First-principles data

DFT (r2SCAN) run on MgBe2Se2S in Cc finished: formation energy = -1.16 eV per atom
DFT (PBEsol) run on InGaAl2N4 in P-42m, No. 111, at 2.5 GPa (remark: without LO-TO splitting) finished: highest zone-center phonon = 678 cm⁻¹
hybrid DFT (HSE06) run on Li2TaBiO6 in R3 finished: volume = 10.9 Å³ per atom
DFT-LDA run on TiVS2Se2 in P-3m1, No. 164 (remark: doubtful) finished: formation energy = -1.11 eV per atom
DFT-LDA run on LaSeO3Cl in P2_1/m, No. 11 finished: lowest optical phonon at the zone centre (negative if imaginary) = 25.04 cm⁻¹
rVV10 run on In3PSb2 in P3m1 finished: density of states within about 0.2 eV of the Fermi level = 0.064 states/eV per atom
DFT (r2SCAN) run on lead hafnate in P2_1/m, No. 11 finished: lowest optical phonon at the zone centre (negative if imaginary) = 57.99 cm⁻¹, mean lattice thermal conductivity at 300 K = 5.826 W/(m K), mean lattice thermal conductivity at 300 K with a single isotope of each element = 5.836 W/(m K)
DFT (PBEsol) run on Rb2SnZn2Te4 in C2/m, No. 12 (remark: doubtful) finished: mean electronic relative permittivity = 8.724, long-wavelength refractive index (mean over directions) = 2.954